| Compound | Symmetry | Functional | Result |
|---|---|---|---|
| UFeSi | Pnma | r²SCAN | bulk modulus K 88 GPa |
| Pt2CuS4 | Fd-3m | r²SCAN | theoretical density 7.82 g/cm³; energy above the convex hull of competing phases 43 meV atom⁻¹; energy of cohesion 4.26 eV/atom; DOS at EF 0.52 per eV per atom |